{"compound": "monoclinic WNiO4", "system": "geometry optimized at the r²SCAN+U level", "method": "r²SCANh", "calculated band gap [eV]": 3.55, "experiment": "band gap 2.97 eV (wolframite)"}